First-principles data

When Rb2KHg2Cl7 (No. 139) is calculated with r2SCAN+rVV10, the mean electron effective mass is 0.44 m_e. When MgHfF6 (No. 225) is calculated with r2SCAN, the mean electron effective mass is 1.60 m_e. When triplite lithium copper fluorosulfate is calculated with r2SCAN, the mean electron effective mass is 31.00 m_e. We ran r2SCAN on Pr2GaSbO7 (No. 74) and found that its mean electron effective mass is 0.36 m_e. When Al(OH)3 (P212121) is calculated with r2SCAN, the mean electron effective mass is 0.44 m_e. We ran r2SCAN+rVV10 on Cs4H2BrCl (P2/m) and found that its mean electron effective mass is 0.55 m_e. When CsScSn2F8 (No. 2) is calculated with r2SCAN, the mean electron effective mass is 0.80 m_e. When Ca2AcNbN4 (No. 31) is calculated with r2SCAN, the mean electron effective mass is 0.73 m_e. We ran r2SCAN on Pb5(PO4)3Cl (lead chloride phosphate) (No. 176) and found that its mean electron effective mass is 0.69 m_e. When Rb5PdO2I (No. 123) is calculated with r2SCAN+rVV10, the mean electron effective mass is 1.20 m_e. We ran r2SCAN+rVV10 on KSnAs (P63mc) and found that its mean electron effective mass is 0.12 m_e. We ran r2SCAN on NaAc(CO3)2 (Pmc21) and found that its mean electron effective mass is 0.90 m_e. We ran r2SCAN on TlSrAlF6 (No. 74) and found that its mean electron effective mass is 0.94 m_e. When GeVI4 (No. 12) is calculated with r2SCAN+U+rVV10, the mean electron effective mass is 0.47 m_e. We ran r2SCAN+rVV10 on PdC8O2N2H10I2 (No. 2) and found that its mean electron effective mass is 2.10 m_e. We ran r2SCAN+U on ZnFeSnO4 (P4122) and found that its mean electron effective mass is 0.28 m_e.